Simulation summary

crystal  system  theory  mean separation of the defect's hydrogen atom from 2 neighbouring aluminum atoms [Å]
2H-aluminum nitride  Zr(Al)-H(i), Cs-symmetric defect, net charge 0  HSE06 at r2SCAN's lattice  1.819